Computed values

A (11-20)-oriented surface of rhombohedral CuInO3 in No. 160 (8.5 Å thick layer) was studied in DFT-r2SCAN (remark: doubtful: the cells may differ in a second way, such as a distortion that only some of them made, so their differences needn't come from the stated change), where its computed band gap equals 0.36 eV.